DFT results

revTPSS run on hexagonal AlGaMg2Pt2 (space group P-6m2), superlattice, 1/1 stacking finished: N(E) within ~0.4 eV of E_F = 0.303 states/eV per atom
DFT-HSE06 run on triclinic C4Fe2LaY (space group P1), superlattice, 2/2 stacking finished: N(E) within ~0.4 eV of E_F = 0.224 states/eV per atom, spin polarization P close to the Fermi level = -19.86 %, maximum site-projected spin moment = 1.952 Bohr magnetons
MGGAC run on cubic CoNi3S4 (space group P-43m) finished: N(E) within ~0.4 eV of E_F = 0.599 states/eV per atom, spin polarization P close to the Fermi level = 41.82 %, maximum site-projected spin moment = 1.699 Bohr magnetons
DFT-HSE06 run on monoclinic Ag2AsPSn (space group P2/c), superlattice, 2/2 stacking finished: N(E) within ~0.4 eV of E_F = 0.289 states/eV per atom
MS2 run on hexagonal Ag2Ba (space group P6/mmm) finished: N(E) within ~0.4 eV of E_F = 0.443 states/eV per atom
AM05 run on tetragonal Co2Si2Zr (space group I4/mmm) finished: N(E) within ~0.4 eV of E_F = 0.596 states/eV per atom
DFT-HSE06 run on Ga2AlBP3Sb (space group P3m1), 1 + 1 superlattice finished: N(E) within ~0.4 eV of E_F = 0.098 states/eV per atom
TASK run on monoclinic CuPdSe2Te2 (space group P2), superlattice, 2/2 stacking finished: N(E) within ~0.4 eV of E_F = 0.469 states/eV per atom
DFT (LDA) run on monoclinic CHfNTi (space group C2/m) finished: N(E) within ~0.4 eV of E_F = 0.309 states/eV per atom
DFT-PBEsol run on hexagonal Fe4NiPt (space group P6/mmm) finished: N(E) within ~0.4 eV of E_F = 1.224 states/eV per atom, spin polarization P close to the Fermi level = 24.52 %, maximum site-projected spin moment = 1.833 Bohr magnetons, orbital moment of the most magnetic element = 0.045 Bohr magnetons
DFT-HSE06 run on Hf2ZrTiN2 (space group P2/m), 2 + 2 superlattice finished: N(E) within ~0.4 eV of E_F = 0.543 states/eV per atom
DFT-PBEsol run on orthorhombic Co8MoPt2W (space group Pmn21), superlattice, 2/2 stacking finished: N(E) within ~0.4 eV of E_F = 1.456 states/eV per atom, spin polarization P close to the Fermi level = -44.01 %, maximum site-projected spin moment = 0.805 Bohr magnetons
DFT (LDA) run on Sr2Fe2BiAsN (space group Cm), 1 + 1 superlattice (remark: not the ground state; doubtful) finished: N(E) within ~0.4 eV of E_F = 0.668 states/eV per atom
AM05 run on cubic IrPb2 (space group Fm-3m) finished: N(E) within ~0.4 eV of E_F = 0.456 states/eV per atom
DFT-PBEsol run on monoclinic AuCuNi6 (space group P2/c), superlattice, 2/2 stacking finished: N(E) within ~0.4 eV of E_F = 1.409 states/eV per atom, spin polarization P close to the Fermi level = -55.24 %
DFT-PBEsol run on CoIr2PdSi2Ge2 (space group P1), 2 + 2 superlattice finished: N(E) within ~0.4 eV of E_F = 0.306 states/eV per atom
v2-sregTM run on trigonal Co2Ge2LaZr (space group P-3m1) finished: N(E) within ~0.4 eV of E_F = 0.660 states/eV per atom
WC run on monoclinic Al3AsGa3N3P2 (space group Pm), superlattice, 1/1 stacking finished: N(E) within ~0.4 eV of E_F = 0.040 states/eV per atom
r2SCAN+D3(BJ)-ATM+SOC run on cubic MgMo3 (space group Pm-3n) finished: N(E) within ~0.4 eV of E_F = 0.770 states/eV per atom
DFT-HSE06 run on MgZnPb2Bi4 (space group P4/mmm), 1 + 1 superlattice finished: N(E) within ~0.4 eV of E_F = 0.454 states/eV per atom
DFT-PBEsol run on trigonal C3Hf2Y (space group P-3m1) finished: N(E) within ~0.4 eV of E_F = 0.322 states/eV per atom
DFT (LDA) run on tetragonal AsHfMn2P (space group P4/mmm), superlattice, 1/1 stacking finished: N(E) within ~0.4 eV of E_F = 0.803 states/eV per atom
DFT-PBEsol run on orthorhombic Co3Pt (space group Pmmn) finished: N(E) within ~0.4 eV of E_F = 0.892 states/eV per atom, spin polarization P close to the Fermi level = -51.94 %, maximum site-projected spin moment = 1.723 Bohr magnetons
DFT-PBEsol run on tetragonal LaN2Y (space group P4/nmm), superlattice, 4/4 stacking finished: N(E) within ~0.4 eV of E_F = 0.106 states/eV per atom
MS-PBEl run on tetragonal ordered Ta0.5Nb0.5Al3 (space group P4/nmm), superlattice, 2/2 stacking finished: N(E) within ~0.4 eV of E_F = 0.162 states/eV per atom
DFT-r2SCAN run on orthorhombic aluminium (space group Cmcm) finished: N(E) within ~0.4 eV of E_F = 0.387 states/eV per atom
DFT-r2SCAN run on IrGa2 (space group C2/m) finished: N(E) within ~0.4 eV of E_F = 0.242 states/eV per atom
r2SCAN+rVV10 run on Ti6SnPb (space group F4132), 2 + 2 superlattice finished: N(E) within ~0.4 eV of E_F = 1.303 states/eV per atom
DFT-PBEsol run on Ti4InPb (space group C2/m), 2 + 2 superlattice finished: N(E) within ~0.4 eV of E_F = 1.087 states/eV per atom
GAM run on orthorhombic Pd5Ru (space group Cmmm) finished: N(E) within ~0.4 eV of E_F = 1.753 states/eV per atom
DFT-PBEsol run on rhombohedral Al2IrPt (space group R-3m), superlattice, 4/4 stacking finished: N(E) within ~0.4 eV of E_F = 0.364 states/eV per atom
DFT-HSE06 run on hexagonal CrMoP2 (space group P-6m2), superlattice, 2/2 stacking finished: N(E) within ~0.4 eV of E_F = 0.331 states/eV per atom, arithmetic mean of the Voigt and Reuss shear moduli = 171.2 GPa, Young's modulus (Voigt–Reuss–Hill average) = 411.2 GPa, Poisson's ratio from the Hill-averaged bulk and shear moduli = 0.201, speed of sound (longitudinal, polycrystalline) = 8.262 km/s, transverse elastic wave velocity in the polycrystal = 5.054 km/s